[r2SCAN meta-GGA] orthorhombic BaGeSnSr (Amm2): quadrupole coupling size (Sr) = 21.3 MHz, highest NQR line (Sr) = 3.26 MHz, field gradient Vzz (Sn) = -18.6 ×10²¹ V/m², field gradient's asymmetry (Sn) = 0.76, field gradient Vzz (Ge) = -12.6 ×10²¹ V/m², field gradient's asymmetry (Ge) = 0.44
[r2SCAN meta-GGA] tetragonal PdPtTi2 (P4/mmm): energy of formation = -0.8 eV/atom
[r2SCAN meta-GGA] tetragonal Mg2Sr3 (P4/mbm) (remark: metallic, and in good metals electrons carry most of the heat): bulk over shear modulus = 2.26, longitudinal sound speed = 3.44 km/s, transverse sound speed = 1.82 km/s, mean sound speed = 2.03 km/s, Debye temperature = 173 K, minimum lattice thermal conductivity = 0.32 W/(m K)
[r2SCAN+U] monoclinic CaCu2F6 (C2/m): mean Bader charge (Ca) = 1.71 e, mean Bader charge (Cu) = 1.44 e, mean Bader charge (F) = -0.77 e
[r2SCAN meta-GGA] CaMg8Rh4 (I4/mmm): resistivity times mean free path along worst axis = 25.2 ×10⁻¹⁶ Ω m²
[r2SCAN meta-GGA] orthorhombic BO2SeY (Cmc2_1): distance to the next valence band = 0.32 eV
[r2SCAN meta-GGA] orthorhombic La5RuSn2 (Pbam): reflectance (450 nm) = 51 %, reflectance (550 nm) = 48 %, reflectance (633 nm) = 48 %, reflectance (650 nm) = 48 %
[r2SCAN meta-GGA] monoclinic CClN2Sm (P2_1/m): distance to the next valence band = 0.02 eV